With GGA-PBEsol, we obtain for Nb5GaSn2 (C2/c, #15) a unit-cell parameter a of 11.76 Å, a cell length b of 10.59 Å and a cell parameter along the c axis of 5.115 Å.